## VNb3Se8 [P3m1, trigonal], [0001]–[1-100] shear strain: +2.25%
PBE+D3(BJ) results
density of electronic states g(E) within roughly 0.4 eV on either side of the Fermi level: 0.650 states/eV per atom
spin polarisation near the Fermi level: -8.53 %
largest local spin magnetic moment μ_spin: 0.830 Bohr magnetons
elastic strain energy: 0.615 meV atom⁻¹
shear stress τ: 0.410 GPa

## Zr2CO [R-3m, rhombohedral]
GGA-PBE results
density of electronic states g(E) within roughly 0.4 eV on either side of the Fermi level: 0.317 states/eV per atom

## MoWNb2S8 [P-6m2, hexagonal], +1% uniaxial deformation along [11-20], cell otherwise fixed
rev-vdW-DF2 results
remark: doubtful
density of electronic states g(E) within roughly 0.4 eV on either side of the Fermi level: 0.363 states/eV per atom

## LaNi2Zn [P63/mmc], +3% biaxial strain in the (10-10) plane, other dimensions held
GGA-PBEsol results
density of electronic states g(E) within roughly 0.4 eV on either side of the Fermi level: 0.707 states/eV per atom

## Si11C [Cm, monoclinic], [010]–[001] shear strain: +3%
GGA-PBEsol results
density of electronic states g(E) within roughly 0.4 eV on either side of the Fermi level: 0.094 states/eV per atom
elastic strain energy: 2.986 meV atom⁻¹
shear stress τ: 1.740 GPa

## WMoN2 [P-3m1]
GGA-PBEsol results
remark: doubtful: the cells may differ in a second way, such as a distortion that only some of them made, so their differences needn't come from the stated change
density of electronic states g(E) within roughly 0.4 eV on either side of the Fermi level: 0.439 states/eV per atom

## Pd3Au2CuSn6 [P-3m1]
RPBE results
density of electronic states g(E) within roughly 0.4 eV on either side of the Fermi level: 0.399 states/eV per atom

## Li4Fe4As3Bi [P4mm, tetragonal], spin-unpolarized
GGA-PBEsol results
density of electronic states g(E) within roughly 0.4 eV on either side of the Fermi level: 0.679 states/eV per atom
energy relative to the ferromagnetically initialized state: 5.44 meV per Fe atom